Simulation summary

HISS predicts that regular Si-Si bond near the SiO2/Si(001) interface (0.2 Å into the amorphous SiO2 from interface 2, total charge 0, reaction: Si-Si + HCl → Si-Cl + H-Si) (remark: one path at one site in one model; an end point may not be fully relaxed; more than one step, with one saddle converged; not checked against measurements) has a saddle-point energy relative to the neutral site and HCl at infinite separation of 3.24 eV.